Calculations on tungsten mononitride (Pm$\bar{3}$m) with DFT (r2SCAN) yield a resistivity at 300 K of a square wire 8 nm wide in r2SCAN of 35.1 μΩ cm.

Calculations on ThSbTe (I4/mmm) with DFT (r2SCAN) yield a resistivity at 300 K of a square wire 8 nm wide in r2SCAN of 47.2 μΩ cm.

Calculations on PtTe (R-3m) with DFT (r2SCAN) yield a resistivity at 300 K of a square wire 8 nm wide in r2SCAN of 23.2 μΩ cm.

With DFT (r2SCAN), we obtain for Nb3Re (P4/mmm) a resistivity at 300 K of a square wire 8 nm wide in r2SCAN of 15.0 μΩ cm.

With DFT (r2SCAN), we obtain for Al$_2$LaGe$_2$ (P$\bar{3}$m1) a resistivity at 300 K of a square wire 8 nm wide in r2SCAN of 29.4 μΩ cm.

With DFT (r2SCAN), we obtain for AuPd$_2$Ca$_2$ (Immm) a resistivity at 300 K of a square wire 8 nm wide in r2SCAN of 20.4 μΩ cm.

With DFT (r2SCAN), we obtain for β-Bi$_2$Pd a resistivity at 300 K of a square wire 8 nm wide in r2SCAN of 49.1 μΩ cm.

With DFT (r2SCAN), we obtain for Li3Ce3BeB2 (P-62m) a resistivity at 300 K of a square wire 8 nm wide in r2SCAN of 179.3 μΩ cm.

With DFT (r2SCAN), we obtain for AcB6 (Pm-3m) a resistivity at 300 K of a square wire 8 nm wide in r2SCAN of 27.9 μΩ cm.

With DFT (r2SCAN), we obtain for BeNiCoSi$_2$ (P3m1) a resistivity at 300 K of a square wire 8 nm wide in r2SCAN of 19.6 μΩ cm.

With DFT (r2SCAN), we obtain for zirconium silicon sulfide (P4/nmm) a resistivity at 300 K of a square wire 8 nm wide in r2SCAN of 60.1 μΩ cm.

With DFT (r2SCAN), we obtain for AlNi$_2$Ho$_2$B$_6$ (Cmmm) a resistivity at 300 K of a square wire 8 nm wide in r2SCAN of 33.6 μΩ cm.

Calculations on InZr$_4$C$_2$S (P$\bar{6}$m2) with DFT (r2SCAN) yield a resistivity at 300 K of a square wire 8 nm wide in r2SCAN of 31.1 μΩ cm.

Calculations on SnHgYb (P6$_3$mc) with DFT (r2SCAN) yield a resistivity at 300 K of a square wire 8 nm wide in r2SCAN of 75.0 μΩ cm.

With DFT (r2SCAN), we obtain for ordered Ta$_{0.5}$Nb$_{0.5}$Re (Fm$\bar{3}$m) a resistivity at 300 K of a square wire 8 nm wide in r2SCAN of 23.6 μΩ cm.

With DFT (r2SCAN), we obtain for Lu3As2Te (Immm) a resistivity at 300 K of a square wire 8 nm wide in r2SCAN of 33.2 μΩ cm.